compound  space group  case  experimental value  functional  result
CuNi3Pt4  P4/mmm  -  -  PBEsol  theoretical density 16.35 g/cm^3; mean nearest-neighbour distance 2.602 Å; lattice constant a 2.695 Å; cell parameter along the c axis 14.27 Å; mean Ni-site bond distance (CN = 12) 2.631 Å
Cr2N4TaW  P3  -  -  PBEsol  theoretical density 9.900 g/cm^3; mean nearest-neighbour distance 1.888 Å; lattice constant a 5.346 Å; cell parameter along the c axis 10.67 Å
Co4CuNb2W  Pmmm  -  -  r2SCAN  theoretical density 10.90 g/cm^3; mean nearest-neighbour distance 2.555 Å; lattice constant a 3.666 Å; b-axis length 3.673 Å; cell parameter along the c axis 7.566 Å; mean Cu-site bond distance (CN = 12) 2.680 Å
Tl3Bi  P63/mmc  -  -  r2SCAN  theoretical density 9.870 g/cm^3; mean nearest-neighbour distance 3.289 Å; lattice constant a 5.608 Å; cell parameter along the c axis 10.16 Å; average distance from the Tl site to its first coordination shell 3.586 Å
Ga3GeNi4  R3  -  -  PBEsol  theoretical density 8.791 g/cm^3; mean nearest-neighbour distance 2.383 Å; lattice constant a 6.542 Å; cell parameter along the c axis 7.897 Å; mean Ni-site bond distance (CN = 13) 2.634 Å
HgN2Sn  I-42d  -  -  r2SCAN  theoretical density 8.900 g/cm^3; mean nearest-neighbour distance 2.135 Å; lattice constant a 5.152 Å; cell parameter along the c axis 9.764 Å; mean Hg-site bond distance (CN = 4) 2.332 Å
phosphorus pentachloride (PCl5)  P4/nmm  -  PCl5 (P4/n): density = 2.11 g/cm³ (293 K)  r2SCAN+D3(BJ)  theoretical density 2.201 g/cm^3; mean nearest-neighbour distance 2.056 Å; lattice constant a 7.363 Å; cell parameter along the c axis 5.795 Å; average distance from the Cl site to its first coordination shell 2.069 Å
Rh  Fm-3m  -1% uniaxial strain along [110]  unstrained Rh (fcc, Fm-3m): density = 12.39 g/cm³ (293 K)  r2SCAN  theoretical density 12.53 g/cm^3; mean nearest-neighbour distance 2.660 Å; d_min(Rh–first shell) 2.660 Å; distance from rhodium to the furthest atom in its first coordination sphere 2.689 Å; mean strain normal to the load axis 0.237 %
SmAsO4  I41/a  -  -  PBEsol  theoretical density 6.586 g/cm^3; mean nearest-neighbour distance 1.825 Å; lattice constant a 5.081 Å; cell parameter along the c axis 11.30 Å; mean Sm-site bond distance (CN = 8) 2.412 Å
C10H7P3  P-1  -  -  HSE06+D3  theoretical density 1.405 g/cm^3; mean nearest-neighbour distance 1.269 Å; lattice constant a 7.145 Å; b-axis length 7.432 Å; cell parameter along the c axis 10.67 Å; average distance from the P site to its first coordination shell 1.567 Å
osmium trioxide (OsO3)  P6/mmm  -  -  r2SCAN  theoretical density 9.562 g/cm^3; mean nearest-neighbour distance 1.960 Å; lattice constant a 3.605 Å; cell parameter along the c axis 3.676 Å; mean Os-site bond distance (CN = 8) 2.020 Å
Fe2Li2O5Se2Sr3  I4/mmm  -  -  PBEsol  theoretical density 5.036 g/cm^3; mean nearest-neighbour distance 2.235 Å; lattice constant a 3.901 Å; cell parameter along the c axis 27.15 Å; mean Li-site bond distance (CN = 8) 2.633 Å
Al3AsInSb3  R3m  -  -  r2SCAN  theoretical density 4.516 g/cm^3; mean nearest-neighbour distance 2.616 Å; lattice constant a 4.360 Å; cell parameter along the c axis 42.61 Å; mean As-site bond distance (CN = 4) 2.612 Å
Hf4Co  Ibam  -  -  r2SCAN  theoretical density 13.02 g/cm^3; mean nearest-neighbour distance 2.657 Å; lattice constant a 5.823 Å; b-axis length 13.00 Å; cell parameter along the c axis 5.210 Å; average distance from the Hf site to its first coordination shell 3.099 Å
C4Pb5Si  R3m  -  -  r2SCAN+rVV10  theoretical density 9.707 g/cm^3; mean nearest-neighbour distance 2.276 Å; lattice constant a 3.173 Å; cell parameter along the c axis 65.48 Å; average distance from the Pb site to its first coordination shell 3.199 Å
Ca5O15Sb3Ta  P3m1  -  -  r2SCAN  theoretical density 5.369 g/cm^3; mean nearest-neighbour distance 2.019 Å; lattice constant a 5.578 Å; cell parameter along the c axis 11.32 Å; average distance from the Ca site to its first coordination shell 2.518 Å
GeNi2S4  Fd-3m  -1.5% biaxial strain in the (001) plane  -  r2SCAN  theoretical density 4.546 g/cm^3; mean nearest-neighbour distance 2.310 Å; d_min(S–first shell) 2.308 Å; distance from sulfur to the furthest atom in its first coordination sphere 2.361 Å; relative change in the (001) interplanar spacing 2.703 %
AsIn3N2  I4/mmm  -  -  r2SCAN  theoretical density 7.537 g/cm^3; mean nearest-neighbour distance 2.306 Å; lattice constant a 3.647 Å; cell parameter along the c axis 14.82 Å; mean N-site bond distance (CN = 6) 2.509 Å
Sc4Ir2Mg  R-3m  -  -  r2SCAN  theoretical density 7.052 g/cm^3; mean nearest-neighbour distance 2.743 Å; lattice constant a 4.663 Å; cell parameter along the c axis 22.08 Å; mean Mg-site bond distance (CN = 14) 3.045 Å
carbon ditelluride (CTe2)  Pbcn  -  -  HSE06+D3  theoretical density 3.829 g/cm^3; mean nearest-neighbour distance 1.896 Å; lattice constant a 6.622 Å; b-axis length 8.580 Å; cell parameter along the c axis 8.158 Å; average distance from the Te site to its first coordination shell 1.896 Å
Mg2ScZr2  I4/mmm  -  -  r2SCAN  theoretical density 4.022 g/cm^3; mean nearest-neighbour distance 3.158 Å; lattice constant a 3.186 Å; cell parameter along the c axis 22.45 Å; mean Zr-site bond distance (CN = 12) 3.194 Å
MoN2Ru3  P3m1  -  -  r2SCAN  theoretical density 10.50 g/cm^3; mean nearest-neighbour distance 2.118 Å; lattice constant a 2.764 Å; cell parameter along the c axis 10.20 Å; mean Ru-site bond distance (CN = 3) 2.117 Å
LaYSi2O7  C2/c  C2 order with 33% unlike pairs  -  HSE06  theoretical density 4.318 g/cm^3; mean nearest-neighbour distance 1.750 Å; lattice constant a 10.58 Å; b-axis length 9.315 Å; cell parameter along the c axis 7.055 Å; lattice angle β of the conventional cell 118.8 deg
iridium(III) selenide (Ir2Se3)  R-3m  -  -  r2SCAN+rVV10  theoretical density 10.32 g/cm^3; mean nearest-neighbour distance 2.437 Å; lattice constant a 3.690 Å; cell parameter along the c axis 50.86 Å; mean Ir-site bond distance (CN = 6) 2.544 Å
Ge4SnSe2Te3  R3m  -  -  r2SCAN  theoretical density 5.841 g/cm^3; mean nearest-neighbour distance 2.793 Å; lattice constant a 4.139 Å; cell parameter along the c axis 54.61 Å; mean Ge-site bond distance (CN = 6) 2.976 Å
BaVCl6  R-3  -  -  PBEsol  theoretical density 3.551 g/cm^3; mean nearest-neighbour distance 2.409 Å; lattice constant a 8.999 Å; cell parameter along the c axis 8.019 Å; average distance from the Cl site to its first coordination shell 2.290 Å
IrNV3  Pm-3m  -  -  PBEsol  theoretical density 10.25 g/cm^3; mean nearest-neighbour distance 2.098 Å; lattice constant a 3.874 Å; mean V-site bond distance (CN = 2) 1.937 Å
Au6PdV  C2/m  -  -  r2SCAN  theoretical density 16.40 g/cm^3; mean nearest-neighbour distance 2.854 Å; lattice constant a 8.990 Å; b-axis length 4.109 Å; cell parameter along the c axis 8.259 Å; lattice angle β of the conventional cell 117.2 deg
Co3Pt2Ni3  R3m  -  -  PBEsol  theoretical density 12.98 g/cm^3; mean nearest-neighbour distance 2.466 Å; lattice constant a 2.586 Å; cell parameter along the c axis 49.26 Å; mean Co-site bond distance (CN = 12) 2.525 Å
XeC2O4F2  C2/m  -  -  rVV10  theoretical density 2.827 g/cm^3; mean nearest-neighbour distance 1.468 Å; lattice constant a 6.258 Å; b-axis length 10.04 Å; cell parameter along the c axis 4.815 Å; lattice angle β of the conventional cell 91.79 deg
Hf4Ru3Zn  P4/mmm  -  -  r2SCAN  theoretical density 13.17 g/cm^3; mean nearest-neighbour distance 2.798 Å; lattice constant a 3.235 Å; cell parameter along the c axis 13.04 Å; mean Ru-site bond distance (CN = 8) 2.799 Å
AsCdNi5  P4/mmm  -  -  r2SCAN  theoretical density 8.909 g/cm^3; mean nearest-neighbour distance 2.402 Å; lattice constant a 3.709 Å; cell parameter along the c axis 6.515 Å; mean Cd-site bond distance (CN = 12) 2.632 Å